DFT results

When a Ti atom (in Cl2Ti; bonded to 2 Cl, and to 4 W of the surface) of reacted TiCl4 (split into Cl2Ti (on W) and 2 × Cl (on W)) on bare W(110) surface (coverage 0.88 per nm²) is calculated with PBEsol ΔSCF on r2SCAN+rVV10 geometries (remark: not checked against measurements; other products may be lower; less sure for a transition metal in a compound), the XPS chemical shift of Ti 2p3/2 vs. Ti bonded to 4 Cl in TiCl4(g) (adsorbate-free surface work function added) is -5.52 eV.
We ran LC-ωPBE-D3(BJ)/SMD//B3LYP-D4 on aqueous-phase Ge–O bond scission by HF + H3O⁺ in the SiGe model cluster GeH2(SiH3)-OH (3 further explicit waters, etchant at 1 mol/L, its parts already together, associative path) (remark: this method missed its lab check; no saddle was found, so a constrained structure stands in for it) and found that its ΔG‡(TS1) vs. separated reactants (Ge–F formation + H transfer, 25 °C) is 28.3 kJ mol⁻¹ and its ΔG(isolated reactants → transition state 2) for cleavage of the Ge–O bond at 25 °C is 17.0 kJ mol⁻¹.
We ran r2SCAN-D4/SMD//B3LYP-D4 on aqueous Si–N hydrolysis (cluster: Si(OH)3-N(CH3)2, model for: SiCN, reagent: H2O, assisting species: H3PO4) (3 further explicit waters, etchant at 1 mol/L, associative path) (remark: this method missed its lab check) and found that its ΔG of the reactant complex vs. separated reactants (25 °C) is -33.9 kJ mol⁻¹, its ΔG_TS1 relative to the sum of the isolated reactants (Si–O bond making, T = 25 °C) is -15.5 kJ mol⁻¹, its free energy of intermediate 1 (adduct) at 25 °C with respect to the separated reactants is -19.8 kJ mol⁻¹, its G_rel of intermediate 2 (adduct, 25 °C, reference: reactants at infinite separation) is -25.2 kJ mol⁻¹, its G_rel of the 3rd TS (Si–N bond scission with H transfer, T = 25 °C, zero at isolated reactants) is -12.3 kJ mol⁻¹ and its relative free energy of the product complex (PC) at 25 °C, with the sum of the isolated reactants set to zero is -112.4 kJ mol⁻¹.
When the reaction I2* → 2 I* on Ni-terminated δ-Ni2Si(100) (axes b < a < c) is calculated with optB88-vdW//rev-vdW-DF2 (remark: the same calculation in rev-vdW-DF2 missed its lab check; the saddle is mainly another motion than the bond's breaking; a reactant or product has no intact minimum), the ETS − E(gas-phase reactant) is -1.40 eV.
We ran RPBE on oxygen vacancy near the a-ZrO2/a-SiO2 interface (5.4 Å into the amorphous SiO2 from interface 1, total charge 0, reaction: Si-Si + H2 → Si-H + H-Si) (remark: one path at one site in one model; may include a change elsewhere in the stack; not checked against measurements) and found that its Ea (forward) is 2.22 eV, its back-reaction barrier, Eb,rev is 1.90 eV and its EFS − EIS is 0.33 eV.
When interstitial P in MgO (Fm-3m) is calculated with HSE06 hybrid DFT (remark: a lower state may be missing; the host's gap may be too narrow; this method missed its lab check), the trap level Et − Ev (0/-1) is 3.85 eV and the trap depth Ec − Et (0/-1) is 2.68 eV.
We ran optB88-vdW//r2SCAN+rVV10 on the reaction [C2H3O2]* + Hf(NMe2)4 → NMe2* + [C2H3O2]Hf(NMe2)3* (Hf(NMe2)4 = tetrakis(dimethylamido)hafnium) at a full inhibitor layer of acetic acid (bound by AcOH → C2H3O2* + ½ H2; 7.6 per nm²) on pristine Ru(0001) (1.57 nm² cell) (remark: not checked against measurements; from a constrained structure, not a true saddle; its electronic state is in doubt) and found that its ETS − E(separated reactants) is 4.49 eV and its activation barrier relative to the adsorbed state is 5.27 eV.
We ran ωB97M-V//ωB97X-D3(BJ) on an intermediate of the gas-phase ligand exchange InCl3 + BH3 → InHCl2 + BH2Cl (singlet, with both the old and the new bonds) (remark: not checked against measurements) and found that its enthalpy change from the free reactants at 298 K is -65.4 kJ mol⁻¹.
When CF3CO adsorbed on Rh(111) precovered with 4.0 I per nm² (1.01 nm² cell) is calculated with rev-vdW-DF2, the nearest-neighbour O_ads–Rh_surf distance is 2.16 Å, the nearest-neighbour C_ads–Rh_surf distance is 1.92 Å, the O–C bond length in the adsorbate is 1.26 Å, the length of the C–C bond in the adsorbed state is 1.55 Å and the longest C–F bond in the adsorbed species is 1.36 Å.
We ran PBEsol ΔSCF on r2SCAN+rVV10 geometries on an O atom (bonded to C; one of 3 alike) of intact adsorbed Mo(CO)6 on bare Co(0001) surface (coverage 1.19 per nm²) (remark: not checked against measurements; at best metastable, as a reacted form is lower; a charge-transfer final state, so the main line may lie higher) and found that its O 1s XPS chemical shift (work function of the adsorbate-free surface added) from O bound to C in gas-phase molybdenum hexacarbonyl is -2.27 eV.
When an H atom (neighbours In at 1.76 Å (which has 5 O), In at 2.22 Å (6 O); nearest O at 2.16 and 2.41 Å) at interstitial H (charge -1; as H on metal; nearest metals In at 1.8 Å, In at 2.2 Å, Ga at 2.3 Å, In at 2.6 Å and Ga at 3.5 Å) in non-crystalline In-Ga oxide of metal composition In:Ga = 2:1 is calculated with LAK on r2SCAN geometries (remark: such values missed their lab check, which had only other elements; a learned potential made the glass; usually not the lowest form at this charge), the nuclear quadrupole coupling constant C_Q of ²H is 0.052 MHz and the asymmetry parameter of the nuclear quadrupole interaction is 0.33.
When the gas-phase reaction SnMe3(dmp) → SnMe3 + dmp (dmp: 3-dimethylaminopropyl) is calculated with ωB97M(2)//PBE0-D3(BJ) (remark: not checked against measurements), the bond dissociation enthalpy at 298 K is 293.7 kJ mol⁻¹.